{"formula": "HfCp2Me2 adsorbed on bare Mo(110)", "case": "molecular adsorption, coverage 0.89 nm⁻²", "xc": "r²SCAN+rVV10", "remark": "partly dissociated, with a bond stretched by over 18%; at best metastable, as a reacted form is lower in r2SCAN+rVV10", "shortest bond from adsorbate Hf to surface Mo [Å]": 2.76, "shortest bond from adsorbate C to surface Mo [Å]": 2.29, "shortest bond from adsorbate H to surface Mo [Å]": 2.01, "largest Hf-C bond length change upon adsorption [Å]": 1.636, "largest change in C-C bond length on adsorption [Å]": 0.079, "largest C-H bond length change upon adsorption [Å]": 0.074}